{"compound": "VNi2Ag", "space_group": "P4/mmm, No. 123", "system": "in the VPd2Ag lattice", "method": "r2SCAN", "density of states within about 0.2 eV of the Fermi level [states/eV per atom]": 1.069, "mean Fermi velocity [10⁵ m/s]": 2.421}
{"compound": "Ti2NbSn", "space_group": "Ama2, No. 40", "method": "HSE06", "remark": "doubtful: it includes the strain energy of another functional's geometry", "energy of formation [eV per atom]": -0.29}
{"compound": "ordered Si0.5Ge0.25Sn0.25", "space_group": "Cm, No. 8", "system": "under uniaxial strain of -1% in the [010] direction", "method": "PET-OMAD-S (machine-learned potential)", "remark": "without LO-TO splitting", "top optical phonon [cm⁻¹]": 430}
{"compound": "LaSc2Al3", "space_group": "P4/mmm, No. 123", "method": "LDA (VWN)", "density of states within about 0.2 eV of the Fermi level [states/eV per atom]": 0.542}
{"compound": "SrPt3Ag2", "space_group": "P6/mmm, No. 191", "method": "SevenNet-0 (machine-learned potential)", "bulk modulus [GPa]": 128}
{"compound": "RbCoSe2", "space_group": "I-4m2, No. 119", "method": "PET-OMat-S (machine-learned potential)", "volume [Å³ per atom]": 25.7}
{"compound": "ordered Zn0.5Cd0.5AlBr4", "space_group": "P1, No. 1", "method": "r²SCAN+D3(BJ)", "remark": "doubtful", "hole mass (harmonic mean over directions) [m_e]": 2.791}
{"compound": "Cs2Na3LiF6", "space_group": "C2", "method": "r2SCAN", "mean electronic relative permittivity": 2.113, "long-wavelength refractive index (mean over directions)": 1.454}
{"compound": "Cd2Hg4TeS3Se2", "space_group": "P1", "method": "PBEsol", "transverse speed of sound in a polycrystal [km/s]": 1.438, "elastic Debye temperature [K]": 159.7}
{"compound": "ScZrN2", "space_group": "P4/mmm, No. 123", "system": "uniaxial [110] strain of -1.5%, laterally clamped", "method": "HISS", "lowest optical phonon at the zone centre (negative if imaginary) [cm⁻¹]": 256.2}
{"compound": "Nb7Au", "space_group": "P4/mmm, No. 123", "system": "at a pressure of 8 GPa", "method": "MACE-MPA-0 (machine-learned potential)", "remark": "without LO-TO splitting", "top optical phonon [cm⁻¹]": 234}
{"compound": "K2PBr5", "space_group": "C2", "method": "r²SCAN+D3(BJ)", "remark": "doubtful", "mean electron mass [electron masses]": 0.85}
{"compound": "Co5Al4Ge", "space_group": "P4/mmm, No. 123", "system": "under uniaxial strain of -0.5% in the [001] direction", "method": "LDA", "net moment [μB per atom]": 0.07}
{"compound": "ordered W0.5Mo0.5Al", "space_group": "Pmmm, No. 47", "method": "optPBE-vdW", "volume [Å³ per atom]": 15.6}
{"compound": "PtNiCuRu", "space_group": "Pmmm, No. 47", "method": "r2SCAN", "remark": "doubtful: the cell and its end members may not have kept one structure", "energy of mixing from PtNiCu2 and PtNiRu2 in the P4/mmm structure [meV/atom]": 134.6}
{"compound": "HgI2", "space_group": "Cmc21, No. 36", "system": "at a pressure of 1 GPa", "method": "HSE06+D3", "longest distance from I to its first shell of neighbours [Å]": 2.646, "change in volume [%]": -12.08}